PBEsol gives perovskite-type PbTiO3 in which zirconium replaces 4 of the titanium atoms in 8 formula units (one quasi-random cell, stress-free, space group Cc) (remark: not checked against measurements) a theoretical band-gap energy of 2.51 eV.
B3LYP-D4/C-PCM gives the first intermediate in the aqueous cleavage of the Si-N bond of Si(NH2)(OH)2-NHSiH3 (a cluster model of silicon nitride) by two HF (3 further explicit waters, etchant at 1 mol/L, its parts already together, associative path; at this point: adduct) a d(Si–N) for the bond to the leaving group of 1.726 Å, a new-bond length d(Si–F) of 1.739 Å and an entering group–reaction centre–leaving group bond angle of 90 degrees.